Computed values

We ran r2SCAN on lutetium iridium germanide (LuIrGe) (Pnma) and found that its formation energy is -1.01 eV/atom.
When calcium thorium cobalt hydride (CaThCoH5) (I4mm) is calculated with r2SCAN, the formation energy is -0.44 eV/atom.